Computed values

Bi5SbS3Te6, As substituting for Te (site 2 of 6) in a sheet, 1 in 12
functional: HSE06
remark: doubtful
WF: 5.44 eV

rhombohedral InAl$_{4}$As$_{4}$Sb (R3m, No. 160), (11-20) surface, 6.2 Å thick layer
functional: HSE06
electron affinity: 4.72 eV

trigonal intermetallic U$_{4}$ReOsAl$_{6}$ (P-3m1, No. 164)
functional: rVV10
remark: doubtful: the cell and its end members may not have kept one structure
mixing energy relative to U$_{2}$OsAl$_{3}$ and U$_{2}$ReAl$_{3}$ in the P63/mmc structure: 0.516 meV/atom

orthorhombic intermetallic MoIr$_{2}$Rh (Cmcm, No. 63)
functional: HSE06
average DOS within approximately ±0.4 eV of the Fermi level: 0.524 states/eV per atom

tetragonal BaLaS$_{2}$F (P4/nmm, No. 129), (100) surface, 8.3 Å thick layer
functional: PBEsol+D3(BJ)
specific surface energy: 1.02 J m⁻²

hexagonal calcium zinc silicide CaZnSi (P6$_{3}$/mmc, No. 194)
functional: PBEsol
average DOS within approximately ±0.4 eV of the Fermi level: 0.259 states/eV per atom

monoclinic CaGeP$_{2}$O$_{8}$ (C2/c, No. 15), neutral interstitial P (P$_{\mathrm{i}}$), 48-atom supercell
functional: HSE06
remark: doubtful
theoretical maximum gap around the Fermi energy: 1.933 eV

monoclinic Ge$_{7}$S$_{2}$Se$_{4}$Te (Cm, No. 8), neutral Te antisite on the S site (Te$_{\mathrm{S}}$) (site 1 of 2), 42-atom supercell
functional: GW (G0W0 from r2SCAN)
remark: doubtful
theoretical maximum gap around the Fermi energy: 0.214 eV
theoretical E$_{gap}$ (HOMO-LUMO): 0.214 eV

Mg14InBi (P4/mmm), neutral In-on-Mg antisite (site 3 of 5), 32-atom cell
functional: PBEsol
average DOS within approximately ±0.4 eV of the Fermi level: 0.417 states/eV per atom

zirconium tungsten molybdenum sulfide ZrWMoS$_{6}$, neutral S vacancy (V$_{\mathrm{S}}$) (next to 1 Mo and 2 Zr) in a sheet, 27-atom host supercell, chemical potentials taken from the elemental phases
functional: PBEsol
formation energy: 2.46 eV

rhombohedral intermetallic Ag$_{2}$Cu$_{3}$ (R-3m, No. 166), (10-11) surface, 7.0 Å thick layer
functional: HSE06
remark: doubtful
average DOS within approximately ±0.2 eV of the Fermi level: 0.202 states/eV per atom

tetragonal YRh$_{2}$B$_{2}$C (I4/mmm, No. 139), (100) surface, 3.7 Å thick layer
functional: PBEsol
specific surface energy: 2.10 J m⁻²

Zr3Ti2Pt3 (P63/mcm), neutral Pt-on-Zr antisite, 32-atom cell, from the pure elements
functional: HSE06
remark: doubtful: it includes the strain energy of another functional's geometry
formation energy: 0.57 eV

tetragonal intermetallic LaZn$_{2}$Al$_{2}$ (I4/mmm, No. 139), Ga substituting for Al (Ga$_{\mathrm{Al}}$), 1-in-10 replacement
functional: HSE06
remark: doubtful: it includes the strain energy of another functional's geometry
energy of substitution: -0.10 eV

NiAs-type aluminum phosphide (P6$_{3}$/mmc, No. 194), (10-10) surface, 12.4 Å thick layer
functional: r2SCAN+rVV10
WF: 5.90 eV

CoNi3 (I4/mmm)
functional: r2SCAN
average DOS within approximately ±0.4 eV of the Fermi level: 1.018 states/eV per atom
spin polarisation near the Fermi level: -74.56 %
maximum local spin moment: 1.980 μB
experiment: CoNi3 (Fm-3m): ordered moment 1.9 μB (for Co, neutron diffraction)

monoclinic In$_{3}$Ga$_{2}$PAs$_{4}$ (Cm, No. 8)
functional: PBEsol
θ$_{D}$ from elastic constants: 280.0 K

cubic intermetallic YScPd$_{2}$ (Fm-3m, No. 225)
functional: HSE06
average DOS within approximately ±0.2 eV of the Fermi level: 0.512 states/eV per atom
Fermi velocity averaged over the Fermi surface: 7.900 10⁵ m/s

rhombohedral yttrium lutetium oxide YLuO$_{3}$ (R3c, No. 161), (11-20) surface, 8.5 Å thick layer
functional: HSE06
ionization potential: 6.52 eV

orthorhombic intermetallic SrMg$_{4}$Ga$_{2}$ (Cmmm, No. 65)
functional: PET-OMAD-S (machine-learned potential)
bulk modulus: 39 GPa

tetragonal palladium bismuth selenide Pd$_{5}$BiSe (P4/mmm, No. 123), neutral Pd antisite on the Bi site (Pd$_{\mathrm{Bi}}$), 28-atom supercell
functional: HSE06
remark: doubtful: the average over energy may be far from the value at the Fermi level itself, and can even change the other way
average DOS within approximately ±0.4 eV of the Fermi level: 0.472 states/eV per atom

HfRh3In2 (Cmmm)
functional: r2SCAN
R(589 nm): 44.88 %
index of refraction at 589 nm: 3.356
extinction coefficient k at 589 nm: 2.319
index of refraction at 193 nm: 1.883
extinction coefficient k at 193 nm: 2.082

orthorhombic intermetallic Mn$_{4}$RuCo$_{3}$ (Pmmm, No. 47)
functional: r2SCAN+rVV10
average DOS within approximately ±0.4 eV of the Fermi level: 0.792 states/eV per atom
spin polarisation near the Fermi level: 64.32 %
maximum local spin moment: 3.124 μB

tetragonal intermetallic PdAuSn (I4mm, No. 107), (110) surface, 10.0 Å thick layer
functional: MACE-MPA-0 (machine-learned potential)
specific surface energy: 0.46 J m⁻²